First-principles data

* GaAlN2 [P3m1], -1% uniaxial strain along [1-100]: AM05 hole mass (harmonic mean over directions) 0.580 m_e
* SnZrMoSe6 [P3m1]: DFT-PBE computed band gap 0.0 eV
* Al$_2$NP [Ima2, orthorhombic]: MACE-MPA-0 (machine-learned potential) shear modulus (Hill average) 51.08 GPa, Young's modulus (Hill average) 133.1 GPa, highest zone-centre vibration of the computed cell 650.3 cm⁻¹, energy relative to the R3m order -25.60 meV/atom
* ZrSiCSn [P3m1]: DFT-PBE density of states within about 0.2 eV of the Fermi level 0.403 states/eV per atom
* Al4AsSb3 [Cmmm], at 6 GPa: DFT (r2SCAN) lattice constant a 6.778 Å, lattice constant b 13.57 Å, lattice constant c 3.358 Å, density 5.892 g/cm³, mean distance to the nearest neighbour 2.816 Å, shortest distance from Al to its first shell of neighbours 2.694 Å
* Al$_2$BiLuO$_6$ [R3, rhombohedral]: DFT-PBE mean electron mass 0.46 m_e
* In$_6$P$_5$As [P3m1, trigonal]: MACE-MPA-0 (machine-learned potential) shear modulus (Hill average) 26.97 GPa, Young's modulus (Hill average) 71.21 GPa, elastic constant C11 108.8 GPa, elastic constant C12 48.08 GPa, elastic constant C13 41.03 GPa, elastic constant C33 115.8 GPa
* AlCoBi$_2$O$_6$ [R3, rhombohedral]: MACE-MPA-0 (machine-learned potential) shear modulus (Hill average) 43.23 GPa, Young's modulus (Hill average) 112.1 GPa, elastic constant C11 198.4 GPa, elastic constant C12 103.1 GPa, elastic constant C13 34.23 GPa, elastic constant C33 131.3 GPa